Simulation summary

1. ZrPd2Al5, (100) film, about 10 Å thick (on the ordered crystal's own axes), with In for the outermost Al: HISS (remark: doubtful) D(E) averaged from about 0.2 eV below to about 0.2 eV above E_F 0.294 states/eV per atom